{"compound": "single W atom adsorbed on the (110) surface (Si/W termination) of C11b-structured WSi2", "system": "non-reconstructed surface", "method": "RPBE + transition-state theory with r²SCAN vibrations", "remark": "the same calculation in r2SCAN missed its lab check on pure metals' adatoms; its lowest form is W on Si's site plus Si adatom; this ideal face wouldn't be stable in equilibrium; may not be converged with the cell's size", "log10 of the surface mass-transport diffusivity δD in cm³/s at 100 °C (along [-110], stoichiometric crystal)": -59.8, "log10 of the surface mass-transport diffusivity δD in cm³/s at 300 °C (along [-110], stoichiometric crystal)": -42.3, "log10 of the surface mass-transport diffusivity δD in cm³/s at 400 °C (along [-110], stoichiometric crystal)": -37.4}